DFT results

| compound | system | method | remark | result |
|---|---|---|---|---|
| Si(110):H (1 H per top Si) | etch step (*Si)(*SiH)2SiH + H2(g) → (*SiH)2SiH2 + *SiH (H2 breaking the Si-Si back bond), A_cell = 1.25 nm² | transition-state theory on HSE06-D3(BJ)//r2SCAN+rVV10 with a CCSD(T) cluster correction | r2SCAN+rVV10 missed its lab check on barriers | log10 reaction rate (s⁻¹ per free site, from gas, 1 Torr, 25 °C) -45.4; log10 reaction rate (s⁻¹ per free site, from gas, 1 Torr, 250 °C) -23.9; log10 reaction rate (s⁻¹ per free site, from gas, 1 Torr, 600 °C) -12.5 |
| H-covered Ge(110) | reaction SiH2Cl2(g) + H* → SiH2Cl* + HCl(g) (exchange with a surface group; the two bonds swap partners) at a surface Ge atom, 1.36 nm² cell | transition-state theory on r2SCAN+rVV10 | not checked against measurements | base-10 logarithm of the per-site rate (s⁻¹, per free site) of barrier crossing from the gas at 1 Torr and 300 °C -14.6; base-10 logarithm of the per-site rate (s⁻¹, per free site) of barrier crossing from the gas at 1 Torr and 400 °C -12.1; base-10 logarithm of the per-site rate (s⁻¹, per free site) of barrier crossing from the gas at 1 Torr and 500 °C -10.2; log10 of the rate coefficient in s⁻¹ for crossing the barrier out of the adsorbed state at 300 °C -5.8; log10 of the rate coefficient in s⁻¹ for crossing the barrier out of the adsorbed state at 400 °C -3.0; log10 of the rate coefficient in s⁻¹ for crossing the barrier out of the adsorbed state at 500 °C -1.0 |